Computed values

corundum (alumina), Zn substituting for Al complexed with F substituting for O (ZnAl–FO), charge -1, spin 1/2, about C1 symmetry, nucleus: O with 4 Al at 1.86 to 1.98 Å, 3.17 Å from the atom with the most spin by hybrid DFT (HSE06) (remark: this charge is never the stable one) => integrated p spin density inside the atomic PAW sphere 0.025 electrons
monoclinic hafnium oxide, Pd substituting for Hf (PdHf), charge +2, spin 1, about C1 symmetry, nucleus: O with 1 Pd at 2.10 Å and 3 Hf at 2.20 to 2.46 Å, 3.14 Å from the atom with the most spin by hybrid DFT (HSE06) => integrated p spin density inside the atomic PAW sphere 0.050 electrons
monoclinic zirconia, Cr substituting for Zr (CrZr), charge 0, spin 1, about C1 symmetry, nucleus: O with 1 Cr at 1.79 Å and 2 Zr at 2.25 to 2.27 Å, 1.79 Å from the atom with the most spin by hybrid DFT (HSE06) => integrated p spin density inside the atomic PAW sphere -0.067 electrons